DFT results

crystal & space group & method & net magnetisation M of the isolated layer [μB per formula unit] & layer thickness between outermost atomic planes [Å] & strain ε of the layer when freed from the bulk [%] & bulk layer spacing d [Å] & shortest interlayer contact distance d_min [Å] \\
\hline
HfVSe4 & C2/m & r2SCAN+rVV10 & 1.17 & 3.19 & 0.0 & 6.32 & 3.81 \\